DFT results

NbV3C4 (Pm-3m); PBEsol+DMFT; long-time d-shell moment in the paramagnet (maximum over sites): 0.159 μ_B; max. d-shell μ_inst: 1.739 μ_B; effective mass enhancement: 1.190
MgNiS2 (P-4m2, #115); PBEsol+DMFT; long-time d-shell moment in the paramagnet (maximum over sites): 0.370 μ_B; max. d-shell μ_inst: 1.135 μ_B; effective mass enhancement: 1.755
RuSr2N2 (I4/mmm, #139); PBEsol+DMFT; long-time d-shell moment in the paramagnet (maximum over sites): 0.079 μ_B; max. d-shell μ_inst: 1.352 μ_B; effective mass enhancement: 1.093
Cu2SnGaP4 (I-4), on the lattice of Cu2SnSiP4; PBEsol+DMFT; long-time d-shell moment in the paramagnet (maximum over sites): 0.012 μ_B; max. d-shell μ_inst: 0.485 μ_B; effective mass enhancement: 1.005
MnCuGdGe2 (I-4m2, #119), -2.4% biaxial strain in the (100) plane; PBEsol+DMFT; long-time d-shell moment in the paramagnet (maximum over sites): 2.823 μ_B; max. d-shell μ_inst: 3.133 μ_B
SrCuRuGe2 (I-4m2); PBEsol+DMFT; long-time d-shell moment in the paramagnet (maximum over sites): 0.147 μ_B; max. d-shell μ_inst: 1.461 μ_B; effective mass enhancement: 1.113
GaFe5 (Cmmm, #65), +0.8% biaxial strain in the (001) plane; PBEsol+DMFT; long-time d-shell moment in the paramagnet (maximum over sites): 2.251 μ_B; max. d-shell μ_inst: 2.578 μ_B
Sn2RuIrCa (I-4m2, #119); PBEsol+DMFT; long-time d-shell moment in the paramagnet (maximum over sites): 0.101 μ_B; max. d-shell μ_inst: 1.438 μ_B; effective mass enhancement: 1.097
Zn2Pt2IrNiTa2 (C222, #21); PBEsol+DMFT; long-time d-shell moment in the paramagnet (maximum over sites): 0.248 μ_B; max. d-shell μ_inst: 1.014 μ_B; effective mass enhancement: 1.270
GaNiIrBa (R3m, #160); PBEsol+DMFT; long-time d-shell moment in the paramagnet (maximum over sites): 0.118 μ_B; max. d-shell μ_inst: 0.999 μ_B; effective mass enhancement: 1.246
ZrTi2Co6Ge3 (Immm); PBEsol+DMFT; long-time d-shell moment in the paramagnet (maximum over sites): 0.521 μ_B; max. d-shell μ_inst: 1.571 μ_B; effective mass enhancement: 1.931
VPSe (Immm, #71), on the lattice of NbPSe; PBEsol+DMFT; long-time d-shell moment in the paramagnet (maximum over sites): 0.426 μ_B; max. d-shell μ_inst: 1.899 μ_B; effective mass enhancement: 1.372
Rh5Ta (Cmmm, #65); PBEsol+DMFT; long-time d-shell moment in the paramagnet (maximum over sites): 0.088 μ_B; max. d-shell μ_inst: 1.283 μ_B; effective mass enhancement: 1.173
Al4Co4Si3Ge (I4mm, #107); PBEsol+DMFT; long-time d-shell moment in the paramagnet (maximum over sites): 0.214 μ_B; max. d-shell μ_inst: 1.332 μ_B; effective mass enhancement: 1.347
SrRhGe3 (I4mm); PBEsol+DMFT; long-time d-shell moment in the paramagnet (maximum over sites): 0.048 μ_B; max. d-shell μ_inst: 1.136 μ_B; effective mass enhancement: 1.027
Au4MnHf (P4/mmm, #123), at 16 GPa; PBEsol+DMFT; long-time d-shell moment in the paramagnet (maximum over sites): 3.753 μ_B; max. d-shell μ_inst: 3.859 μ_B